DFT results

| formula | symmetry | case | method | remark | result |
|---|---|---|---|---|---|
| Nb4O12Sr3 | Im-3 | - | optB88-vdW | - | density of states within about 0.4 eV of the Fermi level 0.174 states/eV per atom |
| AgScSn | P63mc | - | HISS | - | density of states within about 0.4 eV of the Fermi level 0.190 states/eV per atom |
| Al3Ca2Cu7 | P2/m | - | DFT (PBEsol) | - | density of states within about 0.4 eV of the Fermi level 0.440 states/eV per atom |
| InIrO8Sc2 | Cmmm | neutral Sc vacancy, 24-atom simulation cell | DFT-LDA | - | density of states within about 0.4 eV of the Fermi level 0.488 states/eV per atom |
| PtTe | R-3m | Re replacing Pt, 1/14 substitution | DFT-LDA | - | density of states within about 0.4 eV of the Fermi level 0.487 states/eV per atom |
| CInYb3 | Pm-3m | Mg replacing In, 1/8 substitution | DFT (PBEsol) | doubtful | density of states within about 0.4 eV of the Fermi level 5.237 states/eV per atom |
| palladium(II) selenide (PdSe) | P42/m | - | SCAN+rVV10 | - | density of states within about 0.4 eV of the Fermi level 0.350 states/eV per atom |
| As3Pd4Sr2 | I-4m2 | - | DFT (PBEsol) | - | density of states within about 0.4 eV of the Fermi level 0.425 states/eV per atom |
| Co3Ga2Ge2 | C2/m | - | HISS | - | density of states within about 0.4 eV of the Fermi level 0.269 states/eV per atom |
| Ba3O9Ru2Sc | P-3m1 | neutral O vacancy (next to 1 Ru and 1 Sc), 30-atom simulation cell | DFT (r2SCAN) | - | density of states within about 0.4 eV of the Fermi level 0.256 states/eV per atom; spin polarisation near the Fermi level 8.35 %; net spin moment of the cell 1.53 μB; largest spin moment on one atom 1.786 μB |
| C3NbTa2W | R3m | - | hybrid DFT (HSE06) | - | density of states within about 0.4 eV of the Fermi level 0.288 states/eV per atom |
| V6WO12 | R-3 | neutral O interstitial, 38-atom cell | DFT (r2SCAN) | - | density of states within about 0.4 eV of the Fermi level 0.280 states/eV per atom; spin polarisation near the Fermi level 98.76 %; net spin moment of the cell 22 μB; largest spin moment on one atom 1.593 μB |
| AuCuSn2 | P-1 | Sb substituting for Sn (site 3 of 3), 1 in 12 | vdW-DF-cx | - | density of states within about 0.4 eV of the Fermi level 0.371 states/eV per atom |
| Mo2O6V | P42/mnm | neutral Mo vacancy, 36-atom simulation cell | DFT-LDA | - | density of states within about 0.4 eV of the Fermi level 0.418 states/eV per atom; spin polarisation near the Fermi level 21.05 %; net spin moment of the cell 2.69 μB; largest spin moment on one atom 1.006 μB |
| Ca2SrZn9 | R-3m | - | DFT-LDA | - | density of states within about 0.4 eV of the Fermi level 0.388 states/eV per atom |
| AlCuRhSc | F-43m | - | hybrid DFT (HSE06) | - | density of states within about 0.4 eV of the Fermi level 0.439 states/eV per atom |